ordered Ca4Ta5.5Nb0.5O19 (P2, #3), (101) surface by r²SCAN → E_surf 1.03 J m⁻²